Computed values

We ran r²SCAN+rVV10 on an adsorbed W monomer on a pseudomorphic Pd double layer on Ru(0001) (remark: the added element's arrangement is assumed) and found that its d_min(adatom–Pd) at the lowest-energy adsorption site is 2.29 Å, its vertical adatom height in the most favourable adsorption site, referenced to the clean surface's outermost atom is 1.53 Å, its Bader charge in the ground-state adsorption site is 0.92 e and its absolute Hirshfeld spin moment of the adatom at its most stable site is 0.85 μB. We ran DFT (PBEsol) on a single Zr atom adsorbed on Pd(100) and found that its shortest interatomic distance to Pd at the top of the lowest hopping barrier is 2.28 Å, its saddle-point height over the outermost atom of the clean surface, lowest-energy hopping path is 1.56 Å, its Bader charge at the saddle point of the lowest-barrier hop is 1.38 e and its size of the adatom's Hirshfeld spin moment at the activated state of the easiest hop is 0.00 μB.